compound; system; functional; remark; result
cluster-model (Si10, H-capped, (100)-like) edge Si(OH)F-Si bond under oxidation by H2O2 with HF in aqueous solution; 3 extra explicit H2O, preassociated etchant at 1 mol/L, multistep oxidation; ωB97M-V/SMD//B3LYP-D4; this method missed its lab check; "relative electronic energy of the pre-reactive complex (separated reactants set to zero) -30.1 kJ mol⁻¹; TS1 electronic energy relative to infinitely separated reactants (Si-O bond forming, H transferring) -9.3 kJ mol⁻¹; electronic energy ΔE of the addition intermediate referenced to the free reactants -23.7 kJ mol⁻¹; ΔEel of the second saddle point vs. separated reactants, Si-O forms, Si-Si breaks, O-O breaks and H transfer 7.4 kJ mol⁻¹; electronic energy of the post-reaction complex with respect to the separated reactants -560.6 kJ mol⁻¹"
rupture of the silicon–oxygen bond of the low-k organosilicate model compound Si(CH3)2(OH)-OSiH3 by the H2PO4⁻ anion in an aqueous medium; 3 additional explicit H₂O, etchant at 1 mol L⁻¹, associative reaction path; ωB97M-V/SMD//B3LYP-D4; this method missed its lab check; "relative electronic energy of the pre-reactive complex (separated reactants set to zero) -45.4 kJ mol⁻¹; TS1 electronic energy relative to infinitely separated reactants (Si-O bond forming, H transferring) 29.1 kJ mol⁻¹; relative electronic energy of the first intermediate (adduct, separated reactants = 0) 26.5 kJ mol⁻¹; relative electronic energy of TS2 (H transfer, separated reactants as zero) 38.8 kJ mol⁻¹; Eel(INT2, adduct) − Eel(separated reactants) 7.4 kJ mol⁻¹; electronic energy ΔE of the third TS (rupture of the Si–O bond) measured from the isolated reactants 38.0 kJ mol⁻¹"
aqueous-phase scission of the silicon–germanium bond in Si(OH)3-Ge(GeH3)3 (a molecular model for SiGe) by the OH⁻ ion; 3 additional explicit H₂O, etchant at 1 mol L⁻¹, associative reaction path; ωB97M-V/SMD//B3LYP-D4; this method missed its lab check; "relative electronic energy of the pre-reactive complex (separated reactants set to zero) -101.8 kJ mol⁻¹; electronic energy change from the separated reactants to the first transition state (forming the Si-O bond) -44.6 kJ mol⁻¹; relative electronic energy of the first intermediate (adduct, separated reactants = 0) -86.4 kJ mol⁻¹; electronic energy ΔE of the second TS (rupture of the Si–Ge bond) measured from the separated reactants -89.2 kJ mol⁻¹; electronic energy of IM2 (bond cleaved, new group attached to the centre) with respect to the isolated reactants -145.6 kJ mol⁻¹; TS3 electronic energy (H transfer, vs. free reactants) -99.4 kJ mol⁻¹"
aqueous oxidation of the Si-Sb bond of SiH2(OH)-SbH2 (a cluster model of antimony-doped silicon) by H2O2 with HCl; 3 extra explicit H2O, preassociated etchant at 1 mol/L, multistep oxidation; ωB97M-V/SMD//B3LYP-D4; this method missed its lab check; "relative electronic energy of the pre-reactive complex (separated reactants set to zero) -35.5 kJ mol⁻¹; TS1 electronic energy relative to infinitely separated reactants (Si-O bond forming, H transferring) 25.2 kJ mol⁻¹; electronic energy ΔE of the addition intermediate referenced to the free reactants -5.2 kJ mol⁻¹; electronic energy of the post-reaction complex with respect to the separated reactants -498.3 kJ mol⁻¹"